{"compound": "amorphous oxide of Ga and Zn in the atomic ratio 1:1", "system": "Ga atom (neighbours O at 1.81, 1.87 and 1.92 Å; nearest metal Zn at 2.79 Å; 2.84 Å from the defect) with the most spin in its sphere at an O vacancy holding one H (charge 0; as H on metal; the missing O was bonded to 2 Ga and 1 Zn; nearest metals Zn at 1.8 Å, Ga at 1.9 Å, Zn at 2.5 Å, Ga at 2.8 Å and Ga at 3.3 Å)", "method": "LAK on r²SCAN geometries", "remark": "a learned potential made the glass; this form is never the stable one in HSE06", "s-orbital spin population in the atom's PAW sphere [electrons]": 0.140, "p-electron spin moment of the atom within its PAW sphere [electrons]": 0.119, "on-site d spin population (PAW sphere) [electrons]": 0.002}
{"compound": "gaseous GeH2(OMe)2⁻", "system": "doublet, anion of: dimethoxygermane", "method": "ωB97X-D3(BJ)", "remark": "the ion is at best metastable", "net Hirshfeld charge on the Ge atom [e]": 0.13, "Hirshfeld charge of each terminal hydrogen attached directly to the central germanium [e]": -0.12, "stockholder (Hirshfeld) charge per MeO ligand [e]": -0.44, "Hirshfeld spin population ρ_spin(Ge)": 0.59, "minimum Hirshfeld spin population on a terminal H atom bonded to the central Ge": 0.02, "maximum Hirshfeld spin population on a single terminal H atom bonded to the central Ge": 0.03}
{"compound": "reaction Me-amd* + O* → CH3NC(CH3)NCH2* + OH* on Ru(10-15)", "system": "Me-amd: N,N'-dimethylacetamidinate", "method": "harmonic transition-state theory on rev-vdW-DF2", "remark": "this method missed its lab check on barriers", "log10 of the site-normalized forward rate constant in s⁻¹ at unit coverages, 200 °C": -3.4, "log10 of the site-normalized forward rate constant in s⁻¹ at unit coverages, 300 °C": -0.7, "log10 of the site-normalized forward rate constant in s⁻¹ at unit coverages, 400 °C": 1.3, "log10 of the reverse rate coefficient in s⁻¹ per surface site at 300 °C, for unit coverages of the reacting species": 0.9}
{"compound": "wurtzite GaN", "system": "Si substitutional on N, charge state -1, C_3v symmetry", "method": "PBEsol at r²SCAN's lattice", "average Si–Ga bond length over 4 bonds to the defect Si [Å]": 2.197}